Simulation summary

compound & symmetry & case & theory & remark & result \\
\hline
zinc-blende gallium(III) phosphide & - & complex formed by a Si-for-Ga substitution and a P monovacancy (SiGa–VP), charge -1, spin 1/2, about C1 symmetry, nucleus: P with 4 Ga at 2.35 to 2.39 Å, 2.39 Å from the atom with the most spin & PBEsol on HSE06 geometries & a lower, rearranged state exists & net spin on the atom (in its Voronoi cell) 0.058 electrons \\
HfZrO4 & Pc & Sc on Hf's site next to interstitial H, polar orthorhombic phase, Hf and Zr in alternate (001) planes, charge -1, spin 1/2, about C1 symmetry, nucleus: Zr with 7 O at 2.04 to 2.29 Å, 3.55 Å from the atom with the most spin & PBEsol on HSE06 geometries & this charge is never the stable one & net spin on the atom (in its Voronoi cell) 0.010 electrons \\
c-silicon & - & complex formed by substitutional Ga and a Ni interstitial (Ga$_{Si}$–Ni$_{i}$), charge 0, spin 1/2, about Cs symmetry, nucleus: Ga with 4 Si at 2.36 to 2.55 Å and 1 Ni at 2.37 Å, part of the defect, 2.37 Å from the atom with the most spin & PBEsol on HSE06 geometries & - & net spin on the atom (in its Voronoi cell) 0.077 electrons \\
β-Si3N4 & P63/m & interstitial Rh, charge 0, spin 1/2, about C1 symmetry, nucleus: Si with 4 N at 1.73 to 1.75 Å, 3.18 Å from the atom with the most spin & r²SCAN on HSE06 geometries & - & net spin on the atom (in its Voronoi cell) 0.000 electrons \\
bixbyite indium(III) oxide & Ia$\bar{3}$, cubic & Be-for-In substitution (BeIn), charge +1, spin 1, on the In site with 6 O at a mean 2.19 Å, about C1 symmetry, nucleus: In with 6 O at 2.14 to 2.32 Å, 2.14 Å from the atom with the most spin & r²SCAN on HSE06 geometries & a lower, rearranged state exists & net spin on the atom (in its Voronoi cell) -0.010 electrons \\
4H-silicon carbide & P6$_3$mc, hexagonal & Ca-for-Si substitution (CaSi), 4H polytype, charge -1, spin 1/2, on the quasi-cubic site of Si, about Cs symmetry, nucleus: Si with 4 C at 1.86 to 1.90 Å, 1.86 Å from the atom with the most spin, mean of 3 alike & DD-PBE0 on HSE06 geometries & - & net spin on the atom (in its Voronoi cell) 0.004 electrons \\
monoclinic ZrO2 & P21/c & Mg on Zr's site next to Si on Zr's site, charge -1, spin 1/2, about C1 symmetry, nucleus: Si with 4 O at 1.60 to 1.68 Å, part of the defect, 3.28 Å from the atom with the most spin & HSE & this charge is never the stable one & net spin on the atom (in its Voronoi cell) -0.001 electrons \\
alpha-Al2O3 & R-3c & Y on Al's site next to Zn on Al's site, charge +1, spin 1, about C1 symmetry, nucleus: Y with 8 O at 2.07 to 3.03 Å, part of the defect, 3.09 Å from the atom with the most spin & r²SCAN on HSE06 geometries & - & net spin on the atom (in its Voronoi cell) 0.010 electrons \\
HfSiO$_4$ (hafnium orthosilicate) & I4$_1$/amd, tetragonal & complex formed by a B-for-Si substitution and a P-for-Si substitution (BSi–PSi), charge +1, spin 1/2, about Cs symmetry, nucleus: Hf with 8 O at 2.09 to 2.36 Å, 2.36 Å from the atom with the most spin & PBEsol on HSE06 geometries & - & net spin on the atom (in its Voronoi cell) -0.009 electrons \\
monoclinic HfO2 & P21/c & Al on Hf's site next to S on O's site, charge 0, spin 1/2, on the O site with 3 Hf at a mean 2.08 Å, about C1 symmetry, nucleus: Hf with 7 O at 2.04 to 2.27 Å, 3.53 Å from the atom with the most spin & r²SCAN on HSE06 geometries & this charge is never the stable one & net spin on the atom (in its Voronoi cell) -0.002 electrons \\
alpha-quartz silicon dioxide & - & Os-for-Si substitution (OsSi), charge -1, spin 3/2, about C2 symmetry, nucleus: O with 1 Si at 1.60 Å and 1 Os at 1.94 Å, 1.94 Å from the atom with the most spin, mean of 2 alike & r²SCAN on HSE06 geometries & - & net spin on the atom (in its Voronoi cell) 0.179 electrons \\
hexagonal lanthana & - & complex formed by an Al-for-La substitution and an Al-for-La substitution (AlLa–AlLa), charge +1, spin 1/2, about C1 symmetry, nucleus: La with 7 O at 2.35 to 2.88 Å, 2.75 Å from the atom with the most spin, mean of 2 alike & PBEsol on HSE06 geometries & - & net spin on the atom (in its Voronoi cell) -0.005 electrons \\
wurtzite ZnO & P63mc & Os on Zn's site, charge +1, spin 3/2, about Cs symmetry, nucleus: Os with 5 O at 1.96 to 2.25 Å, part of the defect and with the most spin & PBEsol on HSE06 geometries & the ground state is unsure & net spin on the atom (in its Voronoi cell) 1.961 electrons \\
rutile titania & - & Ta-for-Ti substitution (TaTi), charge 0, spin 1/2, about C2v symmetry, nucleus: Ti with 6 O at 1.86 to 2.03 Å, 2.86 Å from the atom with the most spin, the lower in isotropic coupling's size of 2 such & PBEsol on HSE06 geometries & the defect's images may have set the spin's place & net spin on the atom (in its Voronoi cell) 0.105 electrons \\
rutile SnO2 & P42/mnm & N on O's site next to N on O's site, charge 0, spin 1, about C2h symmetry, nucleus: Sn with 6 O at 2.04 to 2.07 Å, 4.71 Å from the atom with the most spin, mean of 2 alike & PBEsol on HSE06 geometries & - & net spin on the atom (in its Voronoi cell) -0.001 electrons \\
zinc-blende gallium(III) arsenide & F$\bar{4}$3m, cubic & Zr-for-Ga substitution (ZrGa), charge 0, spin 1/2, about D2 symmetry, nucleus: Ga with 4 As at 2.45 Å, 8.03 Å from the atom with the most spin, mean of 4 alike & HSE & - & net spin on the atom (in its Voronoi cell) 0.001 electrons \\
cubic diamond (carbon) & - & substitutional Pt (PtC), charge -2, spin 1, about C3v symmetry, nucleus: C with 4 C at 1.51 to 1.55 Å, 4.01 Å from the atom with the most spin, mean of 3 alike & r²SCAN on HSE06 geometries & the ground state is unsure & net spin on the atom (in its Voronoi cell) 0.015 electrons \\
2H-aluminum nitride & - & complex formed by a Ge-for-Al substitution and a Zr-for-Al substitution (GeAl–ZrAl), charge -1, spin 1/2, about Cs symmetry, nucleus: Zr with 4 N at 2.01 to 2.28 Å and 1 Ge at 2.60 Å, part of the defect and with the most spin & PBEsol on HSE06 geometries & - & net spin on the atom (in its Voronoi cell) 0.429 electrons \\
zinc-blende Si$_{0.5}$Ge$_{0.5}$ & F$\bar{4}$3m, cubic & Au-for-Si substitution (AuSi), an ordered alloy, charge 0, spin 1/2, about Cs symmetry, nucleus: Au with 4 Ge at 2.43 to 2.51 Å, part of the defect, 2.5 Å from the atom with the most spin & DD-PBE0 on HSE06 geometries & not the lowest state that a search found; the ground state is unsure; sensitive to the k-mesh & net spin on the atom (in its Voronoi cell) 0.150 electrons \\
diamond-cubic Ge & Fd-3m & Pt on Ge's site, at the measured lattice, charge -1, spin 1/2, about Cs symmetry, nucleus: Ge with 4 Ge at 2.45 Å, 6.2 Å from the atom with the most spin, mean of 2 alike & r²SCAN on HSE06 geometries & sensitive to the k-mesh & net spin on the atom (in its Voronoi cell) 0.036 electrons \\
tetragonal STO & I4/mcm, tetragonal & Cd-for-Ti substitution (CdTi), charge -1, spin 1/2, about C1 symmetry, nucleus: Cd with 6 O at 2.14 to 2.22 Å, part of the defect, 4.38 Å from the atom with the most spin & HSE & this charge is never the stable one; some of the distortion may be the host's own & net spin on the atom (in its Voronoi cell) 0.027 electrons; net s spin on the atom (in its PAW sphere) -0.002 electrons; net p spin on the atom (in its PAW sphere) 0.003 electrons; net d spin on the atom (in its PAW sphere) 0.027 electrons; net f spin on the atom (in its PAW sphere) 0.001 electrons \\
Si2N2O & Cmc21 & Cr on Si's site, charge -1, spin 3/2, about C1 symmetry, nucleus: Cr with 1 O at 1.84 Å and 3 N at 1.91 to 1.92 Å, part of the defect and with the most spin & HSE & - & net spin on the atom (in its Voronoi cell) 2.764 electrons; net s spin on the atom (in its PAW sphere) 0.024 electrons; net p spin on the atom (in its PAW sphere) 0.034 electrons; net d spin on the atom (in its PAW sphere) 2.699 electrons \\
wurtzite gallium(III) nitride & P6$_3$mc, hexagonal & complex formed by a Mn-for-Ga substitution and a S-for-N substitution (MnGa–SN), charge 0, spin 5/2, about Cs symmetry, nucleus: Mn with 3 N at 2.02 to 2.03 Å and 1 S at 2.33 Å, part of the defect and with the most spin & DD-PBE0 on HSE06 geometries & - & net spin on the atom (in its Voronoi cell) 4.463 electrons \\
ZrSiO$_4$ (zirconium orthosilicate) & I4$_1$/amd, tetragonal & Y-for-Zr substitution (YZr), charge 0, spin 1/2, about C1 symmetry, nucleus: Si with 4 O at 1.61 to 1.66 Å, 2.93 Å from the atom with the most spin & PBEsol on HSE06 geometries & the defect's images may have set the spin's place & net spin on the atom (in its Voronoi cell) -0.002 electrons \\
cubic yttria & - & complex formed by a N-for-O substitution and a H interstitial (N$_{O}$–H$_{i}$), charge +1, spin 1/2, about C1 symmetry, nucleus: Y with 5 O at 2.19 to 2.29 Å, 1 H at 2.43 Å and 1 N at 2.44 Å, 2.44 Å from the atom with the most spin & r²SCAN on HSE06 geometries & this charge is never the stable one & net spin on the atom (in its Voronoi cell) 0.024 electrons \\